Task: estimate the r2SCAN result for CaSeTe4Zn4 (space group Imm2, #44).
Answer: heat of formation -0.78 eV per atom

Task: estimate the PBEsol result for Ge2Si4Ti2V (space group C222, #21).
Answer: heat of formation -0.55 eV per atom

Task: estimate the PBEsol result for ordered Mg0.4Cd0.2Zn0.4Se (space group Imm2, #44).
Answer: heat of formation -0.85 eV per atom

Q: What does r2SCAN give for the beryllium zinc sulfide BeZn5S6 (space group P3m1, #156)?
A: The heat of formation is -1.01 eV per atom.

Task: estimate the r2SCAN result for the molybdenum boride Mo3B4 (space group Immm, #71).
Answer: heat of formation -0.43 eV per atom

Q: What does MS2 give for the thallium lead gallium chloride TlPbGaCl6 (space group P3, #143)?
A: The heat of formation is -1.13 eV per atom.

Task: estimate the PBEsol result for the scandium thallium tin bromide ScTlSnBr6 (space group P312, #149).
Answer: heat of formation -1.35 eV per atom

Q: What does r2SCAN give for Sr2NiCuP2 (space group P-6m2)?
A: The heat of formation is -0.95 eV per atom.

Task: estimate the r2SCAN result for the Mo-Cu compound MoCu2 (space group P4/mmm, #123).
Answer: heat of formation 0.84 eV per atom

Q: What does PET-MAD-S 1.6 (machine-learned potential) give for the zinc phosphide Zn7P (space group Fm-3m, #225)?
A: The heat of formation is 0.09 eV per atom.

Q: What does SCAN give for ordered Cs1.5Rb0.5NaP (space group P3m1, #156)?
A: The heat of formation is -0.35 eV per atom.

Task: estimate the WC result for AsGa4NP2 (space group P-4m2, #115) (remark: doubtful: it includes the strain energy of another functional's geometry).
Answer: heat of formation -0.23 eV per atom

Q: What does HSE06 give for the rubidium lithium oxide RbLiO (space group F-43m, #216)?
A: The heat of formation is -0.85 eV per atom.

Task: estimate the PET-OMAD-S (machine-learned potential) result for Y2ZnGa3 (space group P3m1).
Answer: heat of formation -0.67 eV per atom

Q: What does r2SCAN give for ordered Ga0.75Al0.25P0.75As0.25 (space group Amm2, #38)?
A: The heat of formation is -0.55 eV per atom.

Q: What does PBEsol give for the rubidium lithium thorium oxide Rb2Li2ThO4 (space group C2/m, #12)?
A: The heat of formation is -2.33 eV per atom.